[DFT (r2SCAN)] monoclinic ordered CuIn0.75Al0.25O2 (space group P2/m, no. 10), +1% uniaxial strain along [001], other dimensions held (remark: doubtful): hole mass (harmonic mean over directions) = 3.214 m_e
[DFT (PBE)] monoclinic BaPSe3 (space group P21/c, no. 14): hole mass (harmonic mean over directions) = 1.093 m_e
[DFT (PBE)] trigonal ordered In0.25Ga0.75N (space group P3m1, no. 156): hole mass (harmonic mean over directions) = 0.415 m_e
[DFT (PBEsol)] Y2O3 (space group P-421c), +0.8% biaxial strain in the (110) plane (remark: doubtful): hole mass (harmonic mean over directions) = 3.582 m_e
[DFT (PBEsol)] FeP2 (space group Pnnm), on the lattice of FeAs2 (remark: doubtful: the gap is so narrow that the bands may be inverted): hole mass (harmonic mean over directions) = 3.597 m_e
[DFT (LDA)] monoclinic ScVAs2Br2 (space group Pm, no. 6) (remark: doubtful): hole mass (harmonic mean over directions) = 1.920 m_e
[DFT (LDA)] orthorhombic SrZrO3 (space group Pnma, no. 62), -2% uniaxial strain along [010] (remark: doubtful): hole mass (harmonic mean over directions) = 3.673 m_e
[vdW-DF-cx] orthorhombic MgSiAs2 (space group Pna21, no. 33): hole mass (harmonic mean over directions) = 0.286 m_e
[DFT (PBE)] monoclinic LiNbO3 (space group C2/m, no. 12), +1.6% uniaxial strain along [100] (remark: doubtful): hole mass (harmonic mean over directions) = 1.549 m_e
[AM05] orthorhombic Ba2BiTaO6 (space group Pmm2, no. 25), +3% uniaxial strain along [001] (remark: doubtful): hole mass (harmonic mean over directions) = 1.097 m_e
[DFT (r2SCAN)] orthorhombic Ag5PS4Cl2 (space group Amm2, no. 38) (remark: doubtful): hole mass (harmonic mean over directions) = 1.386 m_e
[DFT (LDA)] tetragonal GaBN2 (space group P-4m2, no. 115): hole mass (harmonic mean over directions) = 0.544 m_e
[DFT (PBEsol)] rhombohedral ScInO3 (space group R3c, no. 161), +0.75% biaxial strain in the (10-10) plane: hole mass (harmonic mean over directions) = 1.779 m_e, energy relative to the unstrained cell = 0.935 meV/atom, mean in-plane stress, positive in tension = 1.884 GPa
[DFT (PBE)] trigonal LaBiSc2O6 (space group P-3m1, no. 164): hole mass (harmonic mean over directions) = 1.584 m_e
[revPBE] orthorhombic KScHf2O6 (space group Amm2, no. 38): hole mass (harmonic mean over directions) = 1.853 m_e
[vdW-DF-cx] Sn2BiTaO6 (space group R-3): hole mass (harmonic mean over directions) = 0.553 m_e